{"compound": "additional iridium atom in the amorphous La2Hf2O7 matrix", "system": "in the +2 charge state, mean over the most stable site of each cell", "method": "r2SCAN meta-GGA", "remark": "this method missed its lab check; a learned potential made the glass", "first-neighbour distance of the Ir atom [angstrom]": 1.98}